DFT results

When positive charge carriers (holes) in potassium nitrate-IV is calculated with r²SCAN + spin-orbit coupling (remark: The holes are so heavy that they may hop rather than move in bands, which the calculation assumes), the 300 K Seebeck coefficient when doped to 1e+18 carriers per cubic centimeter is 805 μV K⁻¹, the 300 K Seebeck coefficient when doped to 1e+19 carriers per cubic centimeter is 607 μV K⁻¹, the 300 K Seebeck coefficient when doped to 1e+20 carriers per cubic centimeter is 408 μV K⁻¹ and the 300 K Seebeck coefficient when doped to 1e+21 carriers per cubic centimeter is 213 μV K⁻¹.
When free carriers (electrons) in alpha-gallium germanium telluride is calculated with HSE06 + spin-orbit coupling, the 300 K Seebeck coefficient when doped to 1e+18 carriers per cubic centimeter is -480 μV K⁻¹, the 300 K Seebeck coefficient when doped to 1e+19 carriers per cubic centimeter is -285 μV K⁻¹, the 300 K Seebeck coefficient when doped to 1e+20 carriers per cubic centimeter is -114 μV K⁻¹ and the 300 K Seebeck coefficient when doped to 1e+21 carriers per cubic centimeter is -22 μV K⁻¹.